Computed values

## La3 O7 Ti2 [I4/mmm, no. 139]
DFT-r2SCAN results
E$_{f}$: -3.40 eV atom⁻¹